First-principles data

HSE06 hybrid DFT gives an O_i^{0} center in Co7Ti4Ge6 (Im-3m, cubic) (34-atom supercell) (remark: doubtful: the average over energy may be far from the value at the Fermi level itself, and can even change the other way) a density of states N(E) averaged over approximately EF ± 0.4 eV of 0.496 states/eV per atom.
GGA-PBEsol predicts that a V_Hf^{0} center (site 3 of 3) in Ga2Hf5N3 (R-3m, rhombohedral) (40-atom supercell) has a density of states N(E) averaged over approximately EF ± 0.4 eV of 0.340 states/eV per atom.
HSE06+D3(BJ) predicts that a V_Se^{0} center (site 1 of 2) in Pt2S2SeTe (P3m1, trigonal) (36-atom supercell) has a density of states N(E) averaged over approximately EF ± 0.4 eV of 0.176 states/eV per atom.
HSE06 hybrid DFT gives a V_Hf^{0} center (site 1 of 2) in TiZrHf4N6 (P3, trigonal) (36-atom supercell) a density of states N(E) averaged over approximately EF ± 0.4 eV of 0.206 states/eV per atom.
vdW-DF3-opt2 predicts that Pd3Cu2 (I4/mmm) has a density of states N(E) averaged over approximately EF ± 0.4 eV of 1.144 states/eV per atom.
r2SCAN meta-GGA gives Ba3Ta4O12 (Im-3m) a density of states N(E) averaged over approximately EF ± 0.4 eV of 0.165 states/eV per atom.
SCAN+rVV10 gives a Pb_Ti center in cubic titanium trialuminide (25% Pb doping) a density of states N(E) averaged over approximately EF ± 0.4 eV of 0.465 states/eV per atom.
HSE06 hybrid DFT predicts that Ni2PdPtSi2 (P4mm, tetragonal) has a density of states N(E) averaged over approximately EF ± 0.4 eV of 0.117 states/eV per atom.
GGA-PBEsol gives SnSc3CN (P-3m1, trigonal) (remark: doubtful) a density of states N(E) averaged over approximately EF ± 0.4 eV of 0.344 states/eV per atom.
HISS predicts that Zr2HfSe2Te4 (P1, triclinic) has a density of states N(E) averaged over approximately EF ± 0.4 eV of 0.068 states/eV per atom.
GGA-PBEsol gives a Ni_Ge^{0} center in Ni4Zr3Ge2Si2 (C2/m, monoclinic) (33-atom supercell) (remark: doubtful: it relaxed to a cell whose proportions differ from the given one's by over 8%) a density of states N(E) averaged over approximately EF ± 0.4 eV of 0.515 states/eV per atom.
r2SCAN meta-GGA gives MoHfSi (Pnma, orthorhombic) a density of states N(E) averaged over approximately EF ± 0.4 eV of 0.410 states/eV per atom.
MS-PBEl predicts that WMoSn (I4/mmm) has a density of states N(E) averaged over approximately EF ± 0.4 eV of 0.383 states/eV per atom.
DFT-LDA predicts that TaNb3Ru2 (Amm2) (remark: doubtful: the average over energy may be far from the value at the Fermi level itself, and can even change the other way) has a density of states N(E) averaged over approximately EF ± 0.4 eV of 0.844 states/eV per atom.
SG4 predicts that an Ag_Ru center in Al3Ru4Mo (I4/mmm, tetragonal) (1 in every 16 substituted) has a density of states N(E) averaged over approximately EF ± 0.4 eV of 0.343 states/eV per atom.
r2SCAN meta-GGA gives Hf3ScN4 (Pm-3m, cubic) a density of states N(E) averaged over approximately EF ± 0.4 eV of 0.276 states/eV per atom.